Simulation summary

With r²SCAN on HSE06 geometries, we obtain for the La(Al) defect in corundum (Al₂O₃) (charge state +1, total spin 1/2, approximate point group C1) a spin population summed over all Al atoms of -0.01 electrons, a spin population summed over all La atoms of 0.04 electrons and a spin population summed over all O atoms of 0.98 electrons.
With r²SCAN on HSE06 geometries, we obtain for the Si(Al) defect in 2H-AlN (charge state 0, total spin 1/2, point group approx. Cs) (remark: this charge is never the stable one) a spin population summed over all Al atoms of 0.38 electrons, a spin population summed over all N atoms of 0.40 electrons and a spin population summed over all Si atoms of 0.23 electrons.